DFT results

monoclinic Ge9Sn2Si [Cm, No. 8] | HSE06 (remark: doubtful: it includes the strain energy of another functional's geometry) | enthalpy of mixing ΔH_mix from the Cm end members Ge3Si and Ge3Sn 7.047 meV per atom